formula	space group	system	theory	remark	result
additional germanium atom in the amorphous TiO2 matrix	-	charge +4 e, most stable site in each amorphous cell, cell-averaged	r²SCAN	this method missed its lab check; a learned potential made the glass	first-neighbour distance of the Ge atom 1.78 angstrom
GaSb	F-43m	Ge on Sb's site at the Sb core of the 30° Shockley partial, Burgers vector 1/6⟨112⟩, line along ⟨110⟩, glide plane (111), core structure: glide set, with its core atoms paired along the line, one defect per 17.3 Å of line	r²SCAN	-	dNN(Ge) at the dislocation core, q = -1 2.43 angstrom; q_Löwdin(Ge) at the dislocation core, defect charge q = -1 -0.07 e; distance of the lowest-energy site from the dislocation core centre, charge state -1 1.2 angstrom; excess Voronoi volume of its most stable site in the clean dislocation core, for charge state -1 8.7 %
cubic InP (indium monophosphide)	F-43m, No. 216	Ge on In's site at the In core of the 90° Shockley partial, Burgers vector 1/6⟨112⟩, line along ⟨110⟩, glide plane (111), core structure: glide set, with the double-period reconstruction, one defect per 16.7 Å of line	r²SCAN	-	dNN(Ge), bulk, q = +1 2.38 angstrom; Löwdin charge of Ge in the bulk, charge state +1 0.35 e
SiC	P63mc	Ge on Si's site at the C core of the basal 90° Shockley partial, 4H polytype, Burgers vector 1/3⟨1-100⟩, line along ⟨11-20⟩, glide plane (0001), core structure: glide set, with the single-period reconstruction, one defect per 12.3 Å of line	r²SCAN	-	dNN(Ge) at the dislocation core, q = 0 1.95 angstrom; q_Löwdin(Ge) at the dislocation core, defect charge q = 0 0.87 e; distance of the lowest-energy site from the dislocation core centre, charge state 0 3.1 angstrom; excess Voronoi volume of its most stable site in the clean dislocation core, for charge state 0 6.3 %